First-principles data

[scalar-relativistic r2SCAN] Nb–Tl pair (neutral atoms, isolated), lowest-lying state found, classical elastic scattering, repulsive part of the interaction, Tl initially at rest, vs. Nb lab kinetic energy (remark: not checked against measurements): nuclear stopping cross section (at 145 eV) = 352 eV Å², nuclear stopping cross section (at 436 eV) = 672 eV Å², nuclear stopping cross section (at 1455 eV) = 1290 eV Å², nuclear stopping cross section (at 4364 eV) = 2150 eV Å²